First-principles data

According to HSE06, a pair made of Si at the Al position and Si at the Al position in theta-Al2O3 (C2/m, monoclinic) (charge +1, spin 1/2, on the Al site with 4 O at a mean 1.77 Å and the Al site with 4 O at a mean 1.77 Å, about Cs symmetry, nucleus: O with 3 Al at 1.75 to 1.86 Å, 3.1 Å from the atom with the most spin) (remark: this charge is never the stable one) has a p-projected spin magnetization within the atom's PAW sphere of 0.014 electrons.
According to HSE06, a pair made of Cd at the Ga position and Fe at the Ga position in GaN (charge -1, spin 5/2, about Cs symmetry, nucleus: N with 1 Fe at 1.90 Å, 2 Ga at 1.90 Å and 1 Cd at 2.19 Å, 1.9 Å from the atom with the most spin) has a p-projected spin magnetization within the atom's PAW sphere of 0.137 electrons.